Simulation summary

The hafnium–titanium complex (Hf(Al)–Ti(Al)) in wurtzite aluminum nitride (charge +1, spin 1/2, about Cs symmetry, nucleus: Hf with 5 N at 2.01 to 2.90 Å, part of the defect, 3.15 Å from the atom with the most spin) was studied in r²SCAN on HSE06 geometries (remark: hardly checked against measurements for such a metal; the isotropic part lacks core polarization), where its isotropic hyperfine coupling constant of ¹⁷⁷Hf equals -6.92 MHz and its axial part (A∥ − A_iso)/2 of the ¹⁷⁷Hf hyperfine tensor equals 1.70 MHz.
Within HSE06, the vacancy–oxygen complex (V(Ge)–Oᵢ) in α-germanium (spin magnetic moments of 1 and 0 μB in charge states -1 and -2, respectively) (remark: such energies were too low in their lab check) is found to have a vertical emission energy for radiative capture of an electron by the defect in charge state -1 of 0.07 eV, a Franck-Condon photoionization energy for electron release from charge -2 of 0.33 eV, a classical (Franck-Condon) emission energy for radiative hole capture at charge -2 of 0.46 eV and a vertical photoionization energy for hole emission from charge state -1 of 0.72 eV.
Within G0W0@ωB97X-D3(BJ)//ωB97X-D3(BJ), gaseous SeOCl (name: chlorooxoselenium) (remark: not checked against measurements) is found to have a binding energy of occupied level 1, counted from the highest, with levels of like energy grouped of 9.7 eV, a binding energy of occupied level 2, counted from the highest, with levels of like energy grouped of 11.5 eV, a binding energy of occupied level 3, counted from the highest, with levels of like energy grouped of 11.8 eV, a binding energy of occupied level 4, counted from the highest, with levels of like energy grouped of 11.9 eV, a binding energy of occupied level 5, counted from the highest, with levels of like energy grouped of 12.3 eV and a binding energy of occupied level 6, counted from the highest, with levels of like energy grouped of 12.7 eV.
H₃PO₄-promoted hydrolysis by water of the Si-O bond of a Si(CH₂CH₂CF₃)(CH₃)₂-OSiH₃ model cluster (silylated oxide or low-k film), aqueous (with 3 extra water molecules treated explicitly, 1 mol L⁻¹ etchant, direct pathway involving no adduct) was studied in ωB97M-V/SMD//B3LYP-D4 (remark: this method missed its lab check), where its largest free energy barrier at 25 °C measured from the reactants or any preceding minimum equals 102.1 kJ/mol, its base-10 logarithm of the per-bond Eyring rate in s⁻¹ at 25 °C and an etchant concentration of 1 mol L⁻¹ equals -5.1 and its log10 of the bimolecular Eyring rate constant per bond (L mol⁻¹ s⁻¹, 25 °C, dilute limit) equals -5.1.
Ca migration by the vacancy mechanism in Ta in Im-3m (on Ta's site, paired with a vacancy of Ta) was studied in optB86b-vdW on r²SCAN geometries (remark: not checked against measurements), where its activation energy for migration in three dimensions equals 1.00 eV and its peak energy of the highest impurity–vacancy exchange step, measured from the most strongly bound impurity–vacancy pair equals 0.12 eV.
Within r2SCAN, amorphous La₂O₃ with one added Cs atom (in the +1 charge state, mean over the most stable site of each cell) (remark: this method missed its lab check; a learned potential made the glass) is found to have a nearest-neighbour distance from Cs of 2.79 Å.
H interstitial close to the Si(001)/Si₂N₂O interface (4.5 Å into the amorphous Si2N2O from interface 2, bonded to 1 N at charge +1, bonded to 1 N at charge -1, Fermi level at the VBM of Si, against H2 molecules) was studied in r2SCAN (remark: one site in one model; its depth differs with its charge; not checked against measurements), where its formation energy for a defect charge of +1 equals -1.04 eV.
A Zn atom (bonded to 4 O at 1.88 to 2.08 Å) in amorphous phase of In-Ga-Zn-O with 3:2:1 cation stoichiometry (quenched sample no. 7, free of defects) was studied in r2SCAN (remark: such values missed their lab check; a learned potential made the glass), where its ⁶⁷Zn C_Q equals -24.4 MHz and its asymmetry parameter η of the electric field gradient tensor equals 0.49.